At the DFT (PBEsol) level, Mn diffusion along the Σ9 (111)/(-1-15)[1-10] asymmetric tilt grain boundary in fcc Cu (remark: the same calculation in r2SCAN missed its lab check; metastable, as the host can rebuild around the defect) shows a segregation energy from its most stable site in bulk Cu (negative if bound) of -0.16 eV.